{"formula": "the reaction Ir(C2H4)2(acac)* → Ir(CH3C(O)CHC(CH2)O)(C2H4)2* + H* on Ir(100)", "case": "acac: acetylacetonate", "xc": "r2SCAN+rVV10//rev-vdW-DF2", "remark": "this method puts whole depositions too far uphill; a bond is so stretched that an adsorbate may be little more than its pieces", "ΔE_rxn (species adsorbed separately) [eV]": -1.00}
{"formula": "CH₃NC(CH₂)NCH₃* dissociation to CH₃NCNCH₃* and CH₂* on the Si-terminated CoSi₂(111) surface at a precoverage of 5.4 Cl nm⁻²", "case": "1.12 nm² cell", "xc": "optB88-vdW//rev-vdW-DF2", "remark": "not checked against measurements; the surface itself rearranges; the layer rearranges into a lower form than its reference; the layer has a lower arrangement that the search missed", "ΔE_rxn (species adsorbed separately) [eV]": -0.03}
{"formula": "elementary step HfF₃* → HfF₂* + F* at the Hf/N-terminated (100) surface of HfN", "xc": "r2SCAN+rVV10//rev-vdW-DF2", "remark": "this method puts whole depositions too far uphill", "ΔE_rxn (species adsorbed separately) [eV]": 0.23}
{"formula": "silicon (001)-2x1 passivated with chlorine except at the sites involved", "case": "reaction F* + H* → HF(g) (recombinative desorption) at the two atoms of one dimer (Si-F and Ge-H), 2.36 nm² cell", "xc": "HSE06-D3(BJ)//r2SCAN+rVV10", "remark": "not checked against measurements", "energy of the separated products relative to the initial state [eV]": 2.65, "reaction energy to the bound products, pre-desorption [eV]": 2.33, "ΔE_des (gaseous product) [eV]": 0.32}